First-principles data

crystal, space group, system, functional, remark, result
aktashite (Cu6Hg3As4S12), -, "V_Hg, in the growth that favours it most", r2SCAN with HSE06 band edges, -, E_form at the VBM (q = 0) 1.16 eV; E_form at the VBM (q = -1) 1.20 eV; E_form at the VBM (q = -2) 1.36 eV
LaGaOSe2 (010), Pca21, Se termination above Ga, r2SCAN, -, filled surface-state position with respect to the VB maximum 0.43 eV; isotropic part of the surface stress tensor (positive for tension) 0.5 N/m
Sc3SbO7 (110), C2221, "a half-occupied layer of O termination above 2 O, O, Sc2Sb2, O, 2 O, 2 O and O, from the bulk band edges", r2SCAN, -, ionization potential 7.09 eV
monoclinic Ag2CO3 (10-1), -, "2 O termination above C, from the bulk band edges", r2SCAN, -, ionization potential 5.16 eV
InAlAs2, R3m, "(11-20) surface, ending in InAlAs2 over InAlAs2", r2SCAN+rVV10, -, calculated surface electronic gap 1.10 eV
CuMgVO4, Cmcm, Mg_V, r2SCAN with HSE06 band edges, further charges may be stable, transition level ε(-2/-3) measured from the VBM 2.25 eV; transition level ε(-2/-3) measured down from the CBM 0.38 eV
Sb2S3, C2/m, "(20-1) surface, ending in Sb over Sb and S, from the bulk band edges", r2SCAN+rVV10, -, ionization potential 5.20 eV
Mg3BN3 (211), P4/mmm, "a half-occupied layer of Mg termination above Mg and N, from the bulk band edges", r2SCAN, -, ionization potential 3.33 eV
CaGa2P2, P63/mmc, "O_P, in the growth that favours it most", r2SCAN with HSE06 band edges, further charges may be stable, formation energy (E_F = E_g/2) 2.03 eV
Tb7FeI12, R-3, "neutral Fe vacancy, Fe-rich", r2SCAN+rVV10, -, formation energy before relaxation 1.48 eV; change in total magnetic moment excluding 4f moments 6 Bohr magnetons
ZrTa4Nb5, P4/mmm, "(101) surface, ending in TaNb over TaNb and ZrNb", r2SCAN, -, workfunction 3.74 eV
Ru1.5Al2.5C3, R-3m, random-alloy phase, r2SCAN, -, mean nearest-neighbor Al–C bond distance 2.07 Å; mean nearest-neighbor Ru–C bond distance 2.12 Å
Bi2(SeO3)3, P21/c, "Pb_Bi, site 4e at 0.33 0.13 0.69", DD-RSH-CAM, -, transition level ε(+1/-1) measured from the VBM 1.77 eV; transition level ε(+1/-1) measured down from the CBM 4.09 eV
LaBi3Se6, P21/m, "Sn_Bi, site 2e at 0.6 0.25 0.15", r2SCAN+rVV10 with HSE06 band edges, -, "zero-phonon line for electron capture in charge state 0 0.94 eV; lattice reorganization energy λ (e⁻ capture, initial q = 0) 0.24 eV; average vibrational quantum for electron capture by a centre of charge 0 18 meV; S (Huang–Rhys, lower bound) for e⁻ capture at q = 0 13.8; classical electron capture barrier for charge state 0 0.49 eV; peak photon energy emitted if electron capture by the 0 charge state is radiative 0.69 eV"
CdAs2, I4122, "O_As, in the growth that favours it most", r2SCAN+rVV10 with HSE06 band edges, further charges may be stable, E_form at the VBM (q = +1) 1.06 eV; E_form at the VBM (q = 0) 1.98 eV; E_form at the VBM (q = -1) 2.96 eV
YB6, Pm-3m, "V_B^{0}, B-rich", r2SCAN, -, formation energy before relaxation 2.97 eV